Computed values

## hexagonal Zr$_2$Co$_3$Al (11$\bar{2}$2) surface in #194
r2SCAN meta-GGA results
work function φ: 4.1 eV

## pyrite-type PdSb$_2$ (210) surface
r2SCAN meta-GGA results
work function φ: 4.7 eV

## Sr5Bi3 in P63/mcm, (11-21) surface
r2SCAN+rVV10 results
work function φ: 2.6 eV

## Mg2Zn in P-3, (11-24) surface
r2SCAN meta-GGA results
work function φ: 3.9 eV

## orthorhombic Sc$_2$WAl$_3$ (111) surface in #63
r2SCAN meta-GGA results
work function φ: 3.5 eV

## orthorhombic CaPtIn$_2$ (010) surface in #63
r2SCAN meta-GGA results
work function φ: 3.0 eV

## tetragonal TiV$_4$MnRu$_2$ (102) surface in #123
r2SCAN meta-GGA results
work function φ: 3.8 eV

## Mo3ON in P-3m1, (01-12) surface
r2SCAN meta-GGA results
work function φ: 4.8 eV

## Ba2Nb7O6N4 in I4/mmm, (001) surface
r2SCAN meta-GGA results
work function φ: 1.3 eV

## Lu2NiSi6 in C2/m, (221) surface, no spin
r2SCAN meta-GGA results
work function φ: 4.2 eV

## B82-Zr2Al in P63/mmc, (10-10) surface
r2SCAN meta-GGA results
work function φ: 3.5 eV

## orthorhombic NaLa$_3$Ga$_4$ (001) surface in #59
r2SCAN+rVV10 results
work function φ: 2.9 eV

## hexagonal Tc$_3$Co (10$\bar{1}$0) surface in #194
r2SCAN meta-GGA results
work function φ: 4.7 eV

## tetragonal CuHg$_2$Ga (001) surface in #140
r2SCAN meta-GGA results
work function φ: 4.3 eV

## AcRhSi3 in Cmcm, (011) surface
r2SCAN meta-GGA results
work function φ: 3.5 eV

## La2AcS4 in Cmcm, (023) surface
DFT (PBEsol) results
work function φ: 3.5 eV

## TiPd3 in P63/mmc, (10-10) surface
r2SCAN meta-GGA results
work function φ: 4.8 eV

## trigonal Ir$_3$Si$_2$ (01$\bar{1}$2) surface in #164
r2SCAN meta-GGA results
work function φ: 5.2 eV

## monoclinic Rb$_5$SnO$_3$ (010) surface in #12
r2SCAN+rVV10 results
work function φ: 2.0 eV

## orthorhombic La$_6$Ni$_2$Bi (110) surface in #71, spin-unpolarized
r2SCAN meta-GGA results
work function φ: 3.2 eV

## orthorhombic Pd$_2$Cu (031) surface in #71
r2SCAN meta-GGA results
work function φ: 5.1 eV

## Sc2NbN3 in I4/mmm, (110) surface
r2SCAN meta-GGA results
work function φ: 2.3 eV

## monoclinic PdOsSbTe$_3$ (001) surface in #4
r2SCAN meta-GGA results
work function φ: 4.8 eV

## CsHf2P3 in P-3m1, (0001) surface
r2SCAN+rVV10 results
work function φ: 1.5 eV